Computed values

With the study of doping limits (r2SCAN+rVV10, against HSE06's band edges), we obtain for ZrP2O6F2 in P-3m1 a n-type doping limit below the conduction-band bottom of 1.17 eV and a p-type doping limit above the valence-band top of 1.31 eV.
With r2SCAN+rVV10, we obtain for CuMnInSe3 in Cm a formation energy of -0.6 eV per atom.